Task: estimate the revM06 result for LiGaC (F-43m).
Answer: calculated E_gap 3.03 eV

Task: estimate the r²SCAN+D4 result for BaAl2Te4 (Cccm).
Answer: calculated E_gap 2.02 eV

Q: What does DD-RSH-CAM give for LaYTa2O8 (P2) (+2.4% biaxial strain in the (001) plane)?
A: The calculated E_gap is 6.84 eV.

Q: What does HSE06 hybrid DFT give for ZrPtSi2 (R-3m)?
A: The calculated E_gap is 0.00 eV.